Computed values

formula & symmetry & system & theory & result \\
\hline
MoPd2 & Immm & - & WC & density of states within about 0.2 eV of the Fermi energy 0.700 states/eV per atom; mean Fermi speed 4.493 10⁵ m/s \\
Ta7Mo & Cmmm & -0.8% biaxial strain in the (010) plane & DFT-PBEsol & density of states within about 0.2 eV of the Fermi energy 1.149 states/eV per atom; total energy per atom referenced to zero strain 1.995 meV atom⁻¹; mean in-plane stress σ$_∥$ (positive = tensile) -2.416 GPa \\
tetragonal CdNi$_6$Ta & P4/mmm & - & rev-vdW-DF2 & density of states within about 0.2 eV of the Fermi energy 0.886 states/eV per atom \\
Zr2Ti2PbP & I4mm & - & WC & density of states within about 0.2 eV of the Fermi energy 0.868 states/eV per atom \\
TaW5 & Cmmm & at 6 GPa & hybrid DFT (HSE06) & density of states within about 0.2 eV of the Fermi energy 0.264 states/eV per atom \\
orthorhombic Mo$_6$B$_3$C & Amm2 & - & r2SCAN+SOC & density of states within about 0.2 eV of the Fermi energy 0.475 states/eV per atom \\
Be2Zn & Fd-3m & - & N12 & density of states within about 0.2 eV of the Fermi energy 0.124 states/eV per atom; G$_H$ 112.0 GPa; Young's modulus (Voigt–Reuss–Hill average) 257.5 GPa; C$_{11}$ 262.3 GPa; C$_{12}$ 52.34 GPa; C$_{44}$ 117.0 GPa \\
orthorhombic Ir$_2$Ta & Cmcm & - & vdW-DF-C09 & density of states within about 0.2 eV of the Fermi energy 0.697 states/eV per atom \\